{"formula": "MgCd2ZnO4", "sg": "P3m1", "case": "-3% biaxial strain in the (0001) plane", "xc": "HSEsol", "calculated bandgap energy [eV]": 1.24}